{"compound": "SrTl2Se2O8", "space_group": "R-3m", "method": "SOGGA", "average electron effective mass [m0]": 0.55}
{"compound": "CoNi12Au3", "space_group": "P4/mmm", "method": "PET-OMat-S (machine-learned potential)", "Voigt–Reuss–Hill shear modulus [GPa]": 73.26, "E_VRH [GPa]": 194.5, "elastic constant C11 [GPa]": 248.3, "elastic constant C12 [GPa]": 158.2, "elastic constant C13 [GPa]": 156.8, "elastic constant C33 [GPa]": 248.5}
{"compound": "La2Hf2O7", "space_group": "C2/m", "method": "DFT-HSE06", "theoretical smallest direct gap [eV]": 5.825}
{"compound": "IrN2", "space_group": "P2_1/c", "system": "+1% uniaxial strain parallel to [010]", "method": "DFT-HSE06", "average electron effective mass [m0]": 1.44}
{"compound": "CoNb6", "space_group": "I4/mmm", "system": "+0.75% uniaxial strain parallel to [001]", "method": "GFN1-xTB (tight binding)", "atomic volume [Å³ per atom]": 17.3}
{"compound": "Mn3Sn2Se2", "space_group": "R-3m", "system": "in the Mn3Sn2S2 lattice", "method": "SCAN", "remark": "doubtful: a control may not isolate what it is meant to, or may not be quite as described", "net spin moment [Bohr magnetons per atom]": 0.90}
{"compound": "pyrochlore Sc2Si2O7", "space_group": "Fd-3m", "system": "+4.5% shear strain between [001] and [110]", "method": "SCAN", "remark": "doubtful", "harmonic mean of the directional hole effective masses [m0]": 1.408}
{"compound": "MnFePdNi5", "space_group": "P4/mmm", "method": "PET-OMat-S (machine-learned potential)", "B0 [GPa]": 134}
{"compound": "Ba5N4", "space_group": "Cmce", "method": "SevenNet-0+D3(BJ) (machine-learned potential)", "remark": "doubtful: it relaxed to a cell whose proportions differ from the given one's by over 8%", "B0 [GPa]": 30}
{"compound": "Cu2Ag", "space_group": "I4/mmm", "method": "DFT (LDA)", "remark": "doubtful: it includes the strain energy of another functional's geometry", "formation energy from the elements [eV atom⁻¹]": 0.09}
{"compound": "SrCoRh4P2", "space_group": "Immm", "method": "DFT-PBEsol", "atomic volume [Å³ per atom]": 14.8}
{"compound": "ZnMn2SnO6", "space_group": "R3", "system": "alternating spin-up and spin-down (0001) planes", "method": "evGW0@r²SCAN", "theoretical E_gap [eV]": 2.47}